| formula | symmetry | theory | result |
|---|---|---|---|
| CrFe2Ni6 | Fmmm | r2SCAN+SOC | m_orb(Cr) for M ∥ a 0.001 μB; m_orb(Fe) for M ∥ a 0.047 μB; orbital contribution to the Cr magnetic moment with spins oriented along the c axis -0.011 μB; orbital contribution to the Fe magnetic moment with spins oriented along the c axis 0.055 μB |
| C10H8MnN6O4S2 | P-1 | r2SCAN+SOC | m_orb(Mn) for M ∥ [1 −0.38 −0.52] -0.003 μB; m_orb(Mn) for M ∥ [0.07 1 −0.48] -0.001 μB |
| TiV3Fe4 | P4/mmm | r2SCAN+SOC | orbital contribution to the Ti magnetic moment with spins oriented along the c axis -0.023 μB; m_orb(Ti) for M ∥ a -0.022 μB |
| Fe3Ni2Pt4 | C2/m | r2SCAN+SOC | μ_orb of Ni (spins ∥ [3 0 −1]) 0.034 μB; Ni orbital magnetic moment (spin quantization axis along b) 0.024 μB |
| MnNi4Ge | C2/m | r2SCAN+SOC | Mn orbital magnetic moment (spin quantization axis along b) 0.017 μB; m_orb(Mn) for M ∥ [0.28 0 1] 0.018 μB |
| FeNi2GaN | P4/mmm | r2SCAN+SOC | m_orb(Ga) for M ∥ a -0.001 μB |
| CoPd | P4/mmm | r2SCAN+SOC | orbital contribution to the Pd magnetic moment with spins oriented along the c axis 0.037 μB; m_orb(Pd) for M ∥ a 0.031 μB |
| Rb2CaMnBr6 | R-3 | r2SCAN+SOC | orbital contribution to the Mn magnetic moment with spins oriented along the c axis 0.012 μB; m_orb(Mn) for M ∥ a 0.012 μB |
| RhPd4Pt3 | Pmm2 | r2SCAN+SOC | Rh orbital magnetic moment (spin quantization axis along b) 0.089 μB; m_orb(Rh) for M ∥ a 0.060 μB |
| Cr2Ru5Ir | Amm2 | r2SCAN+SOC | orbital contribution to the Ir magnetic moment with spins oriented along the c axis 0.044 μB; Ir orbital magnetic moment (spin quantization axis along b) 0.056 μB |
| Co3Al2Si | P4/mmm | r2SCAN+SOC | orbital contribution to the Si magnetic moment with spins oriented along the c axis -0.003 μB; m_orb(Si) for M ∥ a -0.002 μB |
| BaNiRuP2 | I-4m2 | r2SCAN+SOC | orbital contribution to the Ni magnetic moment with spins oriented along the c axis 0.008 μB; orbital contribution to the Ru magnetic moment with spins oriented along the c axis -0.018 μB |
| Ti4TaCo | Cmmm | r2SCAN+SOC | Ta orbital magnetic moment (spin quantization axis along b) -0.040 μB; m_orb(Ta) for M ∥ a -0.028 μB |
| ScZrMnCo3 | R3m | r2SCAN+SOC | orbital contribution to the Sc magnetic moment with spins oriented along the c axis -0.012 μB; orbital contribution to the Zr magnetic moment with spins oriented along the c axis -0.022 μB; orbital contribution to the Mn magnetic moment with spins oriented along the c axis 0.008 μB; m_orb(Sc) for M ∥ a -0.011 μB; m_orb(Zr) for M ∥ a -0.020 μB |
| Fe3Al9Si | P63/mmc | r2SCAN+SOC | orbital contribution to the Fe magnetic moment with spins oriented along the c axis 0.034 μB; m_orb(Fe) for M ∥ a 0.031 μB |
| CaCrCuAs2 | I-4m2 | r2SCAN+SOC | orbital contribution to the Cr magnetic moment with spins oriented along the c axis -0.014 μB; orbital contribution to the As magnetic moment with spins oriented along the c axis 0.002 μB; m_orb(Cr) for M ∥ a -0.015 μB; m_orb(As) for M ∥ a 0.004 μB |
| FeNi14Zn | Amm2 | r2SCAN+SOC | Fe orbital magnetic moment (spin quantization axis along b) 0.058 μB; orbital contribution to the Fe magnetic moment with spins oriented along the c axis 0.056 μB |
| HfMn4Pt15 | P4/mmm | r2SCAN+SOC | orbital contribution to the Hf magnetic moment with spins oriented along the c axis 0.006 μB; μ_orb of Hf (spins ∥ [110]) 0.008 μB |
| LuMn2 | Cmcm | r2SCAN+SOC | orbital contribution to the Lu magnetic moment with spins oriented along the c axis -0.008 μB |
| MgMn2Au8 | C2/m | r2SCAN+SOC | Mn orbital magnetic moment (spin quantization axis along b) -0.003 μB; μ_orb of Mn (spins ∥ [1 0 −4]) -0.006 μB |
| CrNiSb2 | P-3m1 | r2SCAN+SOC | orbital contribution to the Cr magnetic moment with spins oriented along the c axis -0.011 μB; m_orb(Cr) for M ∥ a -0.006 μB |
| MnFe2Ru | I4/mmm | r2SCAN+SOC | orbital contribution to the Mn magnetic moment with spins oriented along the c axis 0.026 μB; orbital contribution to the Fe magnetic moment with spins oriented along the c axis 0.065 μB; orbital contribution to the Ru magnetic moment with spins oriented along the c axis 0.020 μB; m_orb(Mn) for M ∥ a 0.013 μB; m_orb(Fe) for M ∥ a 0.061 μB; m_orb(Ru) for M ∥ a 0.007 μB |
| CrNi2Pd | P4/mmm | r2SCAN+SOC | orbital contribution to the Cr magnetic moment with spins oriented along the c axis -0.004 μB; m_orb(Cr) for M ∥ a 0.005 μB |
| Ca3MnN3 | P6_3/m | r2SCAN+SOC | m_orb(Mn) for M ∥ a -0.001 μB |